DFT results

Al₃GaP₂As₂ (space group #2); DFT-LDA (remark: doubtful: it includes the strain energy of another functional's geometry); energy of mixing from Ga2PAs and Al2PAs in the P21/m structure -5.083 meV/atom